Simulation summary

| formula | space group | case | theory | remark | result |
|---|---|---|---|---|---|
| MoP | P-6m2 | free-standing (0001) nanofilm (thickness 0.8 nm), conduction along [1-100] at 300 K, ordered array of 5.5 hydrogen adatoms per nm² on the upper face of 5 atomic layers ending in molybdenum on both sides | PBEsol + non-self-consistent spin-orbit coupling on rescaled r2SCAN geometries | not checked against measurements; functionals differ widely on its moments | ballistic conductance per unit width 8.61 G₀/nm; G<sub>ballistic</sub>/A 0.845 ×10¹⁵ S/m²; per-area ballistic conductance ratio (G/A)/(G/A)_bulk 1.36; ratio of electrical conductivity to that of the bulk for a common constant relaxation time 0.534; fraction of the adsorbate-free film's ballistic conductance along the same lattice direction 0.828 |
| Mo<sub>3</sub>Al | Pm-3n | free-standing (111) nanofilm (thickness 0.46 nm), thickness 7 atomic layers, two Al-terminated surfaces, T = 300 K, I ∥ [1-21] | PBEsol on rescaled r2SCAN geometries | not checked against measurements | Sharvin conductance per width G<sub>Sh</sub>/W at a Fermi-level offset of -0.2 eV 1.14 G₀/nm; Sharvin conductance per width G<sub>Sh</sub>/W at a Fermi-level offset of -0.1 eV 2.02 G₀/nm; Sharvin conductance per width G<sub>Sh</sub>/W at a Fermi-level offset of +0.1 eV 2.40 G₀/nm; Sharvin conductance per width G<sub>Sh</sub>/W at a Fermi-level offset of +0.2 eV 2.50 G₀/nm |